First-principles data

ωB97X-D3(BJ) run on gas-phase ligand exchange Ti(N(CH3)2)4 + Al(CH3)3 → Ti(N(CH3)2)3(CH3) + Al(N(CH3)2)(CH3)2 finished: Ti-N distance (reacting bond in the first reactant) = 1.90 Å, Ti-N Mayer bond order (reacting bond in the first reactant) = 0.96, Hirshfeld charge on the Ti in the first reactant = 0.51 e, Al-C distance (reacting bond in the second reactant) = 1.96 Å, Al-C Mayer bond order (reacting bond in the second reactant) = 1.05, Hirshfeld charge on the Al in the second reactant = 0.59 e
RPBE//r2SCAN+rVV10 run on bare W(110), TaCl5 adsorbed, 1.13 nm² cell (remark: not checked against measurements) finished: molecular adsorption energy (negative if bound) = -2.05 eV
RPBE on r2SCAN geometries run on Rh atom occupying an W site in amorphous W39Si23N38, average over sites (remark: not checked against measurements; a learned potential made the glass) finished: substitution energy (against bulk Rh and bulk W) = -0.50 eV
r2SCAN-D4//ωB97X-D3(BJ) run on gas-phase ion-pair formation e⁻ + TiCpBr2 → TiBr2⁺ + Cp⁻ + e⁻ (remark: not checked against measurements) finished: thermochemical threshold energy at 0 K = 10.14 eV
r2SCAN+rVV10 run on hydroxylated (-111) face of monoclinic-phase HfO2 bearing 2.3 terminal and 2.3 bridging OH groups per square nanometer, Hf atom (in C9H21HfO3; bonded to 3 O, and to 2 O of the surface) of the adsorbed product of the step O-H* + Hf(OiPr)4 → O-Hf(OiPr)3* + iPrOH, coverage 0.76 × 10¹⁴ cm⁻² (remark: the product may have lower forms) finished: shortest bond length Hf-O = 1.94 Å, longest bond length Hf-O = 2.07 Å, shortest bond length Hf-O (to the surface) = 1.92 Å, longest bond length Hf-O (to the surface) = 2.15 Å, height above the adsorbate-free surface's top heavy atom = 0.8 Å
r2SCAN+rVV10//rev-vdW-DF2 run on P2 adsorbed on Ir(111) (remark: the same calculation in rev-vdW-DF2 missed its lab check) finished: formation energy (against PH3(g) and H2(g)) = -3.80 eV
ωB97X-D3(BJ) run on transition state of the gas-phase oxidative addition MoCp2 + SiH2Cl2 → Mo(SiH2Cl)Cp2Cl, on the S = 0 spin surface (remark: spin-contaminated) finished: Si-Cl distance (breaking bond) = 2.05 Å, Si-Cl Mayer bond order (breaking bond) = 1.09, Mo-Si distance (forming bond) = 3.54 Å, Mo-Si Mayer bond order (forming bond) = 0.10, Mo-Cl distance (forming bond) = 3.17 Å, Mo-Cl Mayer bond order (forming bond) = 0.13
optB88-vdW//r2SCAN+rVV10 run on amorphous SiO2 with 4.1 OH per nm², reaction O-H* + Ru(cymene)(chd) → O-Ru(cymene)(chd·H)* (Ru(cymene)(chd) = (1,3-cyclohexadiene)(p-cymene)ruthenium) at a full inhibitor layer of (dimethylamino)trimethylsilane (bound by SiMe3(NMe2) + H* → SiC3H9* + C2H7N; 2.8 per nm²), 1.45 nm² cell (remark: not checked against measurements; a spectator ligand has slipped on or left its metal; one patch of a glass that a learned potential made; the slab has a lower form) finished: transition-state energy (relative to the separated reactants) = 1.94 eV, activation barrier (from the adsorbed state) = 2.93 eV, shift of the transition-state energy by the inhibitor (inhibited less uninhibited surface, each at its best site) = 2.93 eV, reaction energy (from the separated reactants to the adsorbed products) = 1.05 eV